Simulation summary

Within r²SCAN, Pt at an interstitial site in Ga₅CuO₈ (F4̄3m) (remark: with the framework broken) is found to have a binding energy of a single interstitial Pt atom of -4.47 eV.